mixed H/Cl-terminated Si(100)-(2×1) made by exchanging 6.8 H per nm² for Cl on dimers fully capped with one H per dimer atom, one impact of a neutral 25 eV Ar atom, normally incident, aimed 1.95 Å from Cl at height 1.9 Å and 1.23 Å from Si at depth 2.5 Å, substrate temperature 0 K, depths relative to the highest substrate atom, negative above it
functional: r2SCAN molecular dynamics
remark: one trajectory, not a mean
nearest-neighbor distance of the projectile at t = 1.2 fs: 3.69 Å
nearest-neighbor distance of the projectile at t = 7.1 fs: 3.15 Å
nearest-neighbor distance of the projectile at t = 13 fs: 2.68 Å
nearest-neighbor distance of the projectile at t = 19.1 fs: 2.31 Å
nearest-neighbor distance of the projectile at t = 25.5 fs: 2.15 Å
nearest-neighbor distance of the projectile at t = 32.3 fs: 2.28 Å

α-cristobalite SiO2(101) with 4.9 single silanols per nm², one impact of a neutral 50 eV Ar atom, incident along the normal, aimed at a point 0.1 Å from the highest Si atom, on a line that passes 0.87 Å from O at the top and 1.68 Å from H 0.1 Å above the top, slab at 0 K, depths below the host's highest atom, negative above it
functional: r2SCAN molecular dynamics
remark: one trajectory, not a mean
nearest-neighbor distance of the projectile at t = 27.4 fs: 1.59 Å
nearest-neighbor distance of the projectile at t = 37 fs: 1.85 Å
nearest-neighbor distance of the projectile at t = 65.1 fs: 3.07 Å
nearest-neighbor distance of the projectile at t = 91.9 fs: 2.87 Å
nearest-neighbor distance of the projectile at t = 133.4 fs: 2.97 Å
nearest-neighbor distance of the projectile at t = 161 fs: 3.53 Å

reconstructed F-terminated a-Al2O3 surface, one impact of a neutral 35 eV Ar atom, impinging along the normal, 0.1 Å off the middle of the widest gap between top atoms, lateral distances 0.39 Å to Al sitting 1.4 Å below the top and 1.55 Å to O sitting 0.9 Å below the top, 0 K slab, depths referenced to the host's top atom (positive below, negative above)
functional: r2SCAN molecular dynamics
remark: one trajectory, not a mean; a learned potential made the glass
nearest-neighbor distance of the projectile at t = 64.6 fs: 2.73 Å
nearest-neighbor distance of the projectile at t = 107 fs: 2.95 Å
nearest-neighbor distance of the projectile at t = 147.3 fs: 2.78 Å
nearest-neighbor distance of the projectile at t = 168.3 fs: 2.74 Å
nearest-neighbor distance of the projectile at t = 207.4 fs: 3.36 Å